rhombohedral Mg₃TeSe₂ (space group No. 160), compare: mixture | RPBE against the same mixture | E_RPBE(compound) − E_RPBE(competing-phase mixture): -14 meV atom⁻¹
hexagonal AlNi₂Si (space group No. 194), compare: mixture | RPBE against the same mixture | E_RPBE(compound) − E_RPBE(competing-phase mixture): 2 meV atom⁻¹